Simulation summary

Crystal; Symmetry; Theory; ΔEf [eV atom⁻¹]
Ir6WZr; P4/mmm; GGA-PBEsol; -0.56
AgSe2Zr; P-3m1; optB88-vdW; -0.88